DFT results

With r²SCAN+rVV10, we obtain for the etch step Cl2(g) → Cl (on a further Ge) + Cl (on the site's own Ge and its neighbour Ge), with the surface's Ge-Ge and Ge-Ge (the named bond) parted (the first reaction of Cl2 near the Ge-Ge chain bond of (*Ge)(*GeH)2GeCl) on Ge(110) with a monolayer of H (one on each outermost Ge atom) (periodic slab with a lateral area of 1.36 nm²) (remark: this method missed its lab check on barriers; another bond may react more easily) an activation barrier (from the adsorbed state) of 0.61 eV, a transition-state energy (relative to the separated reactants) of 0.33 eV, a reverse barrier of 1.07 eV and an overall barrier (largest rise from any state to a later one) of 0.61 eV.
Calculations on the reaction O-Ni(dmap)* + H2O → O-Ni(OH)* + Hdmap (co-reactant's ligand exchange; following O-H* + Ni(dmap)2 → O-Ni(dmap)* + Hdmap; the grafted Ni is bonded to one O of the surface; dmap = 1-dimethylamino-2-propoxo) on α-cristobalite SiO$_{2}$(101) with single silanols (one OH per surface Si) at 4.9 per nm² (1.63 nm² slab cell) with HSE06-D3(BJ)//r²SCAN+rVV10 (remark: r2SCAN+rVV10 missed its lab check on barriers; a higher saddle may lie on the way; the reference surface isn't in its lowest form; the reference surface relaxed to a lower form) yield an activation barrier (from the adsorbed state) of 0.56 eV, a transition-state energy (relative to the separated reactants) of -0.22 eV, a reverse barrier (from the adsorbed products) of 0.06 eV and an overall barrier (largest rise from any state to a later one, desorption included) of 1.98 eV.
With r²SCAN+rVV10, we obtain for the reaction Si(SiH3)4(g) → Si(SiH3)3* + SiH3* (dissociative adsorption) at the two atoms of one dimer (bare Si and bare Si) on 2×1-reconstructed Si(001) with all other surface sites terminated by H (periodic cell with a 2.36 nm² cross section) (remark: this method missed its lab check on barriers) an activation barrier (from the adsorbed state) of 0.45 eV, a transition-state energy (relative to the separated reactants) of -0.13 eV, a reverse barrier of 2.73 eV and an overall barrier (largest rise from any state to a later one) of 0.45 eV.
With r²SCAN+rVV10, we obtain for the ligand transfer F* + HBr → Br* + HF, which hands Br to a top Si atom (originally bonded to 3 N and 1 F) on β-Si$_{3}$N$_{4}$(0001) with F and NH coverages of 6.0 and 6.0 nm⁻², respectively (lateral cell area of 1.50 nm²) (remark: this method missed its lab check on barriers) an activation barrier (from the adsorbed state) of 2.11 eV, a transition-state energy (relative to the separated reactants) of 1.86 eV, a reverse barrier (from the adsorbed products) of 1.41 eV and an overall barrier (largest rise from any state to a later one, desorption included) of 2.11 eV.
With HSE06-D3(BJ)//r²SCAN+rVV10, we obtain for the ligand transfer F* + SOCl2 → Cl* + SOFCl, which hands Cl to a top Li atom (originally bonded to 5 F) on (100)-oriented LiF surface (lateral cell area of 1.18 nm²) (remark: r2SCAN+rVV10 missed its lab check on barriers; a lower path may exist) an activation barrier (from the adsorbed state) of 1.19 eV, a transition-state energy (relative to the separated reactants) of 0.62 eV, a reverse barrier (from the adsorbed products) of 1.05 eV and an overall barrier (largest rise from any state to a later one, desorption included) of 1.19 eV.
With rev-vdW-DF2 on r²SCAN+rVV10 geometries, we obtain for the reaction Si-O + HBr → Si-Br + H-O of one molecule with one Si-O bond in La$_{2}$Si$_{2}$O$_{7}$ in the amorphous state (at the bond site of the lowest-energy saddle point identified) (remark: barely checked against measurements; a learned potential made the glass; probably about 0.2 eV too low, to judge by coupled cluster on molecules; the search is unsure in glasses with a metal; the molecule may have easier ways to react; counts from a state in which the molecule or bond has already parted; the molecule is no longer intact at the start) an activation barrier (from the molecule's lowest state beside the bond) of 0.35 eV.
Calculations on the reaction OH* → O* + H* (ligand's decomposition on a metal; following H2O → OH* + H) on bare Ta(110) (1.23 nm² cell) with r²SCAN+rVV10 (remark: not checked against measurements) yield an activation barrier of 0.75 eV and a reverse barrier of 2.41 eV.
With rev-vdW-DF2//r²SCAN+rVV10, we obtain for the etch step (*Ge)SiF3 + HF(g) + H2O(g) → *GeH + H2O(g) + SiF4(g) (HF breaking the last Si-Ge back bond, with H2O as the proton's relay; once the site has reacted with 2 HF) on Si0.5Ge0.5(100)-(2×1), with one H on each dimer atom (at a site where one Si atom starts bonded to F at 1.58, F at 1.59, F at 1.59, Ge at 2.37 Å, 1.22 nm² cell) (remark: r2SCAN+rVV10 missed its lab check on barriers; a lower path may exist; one random arrangement of the alloy) an activation barrier (from the adsorbed state) of 1.07 eV, a transition-state energy (relative to the separated reactants) of 0.30 eV and a reverse barrier (from the adsorbed products) of 1.95 eV.